PBEsol gives cubic Si3N4 a ΔE relative to P31c of 77.41 meV per atom.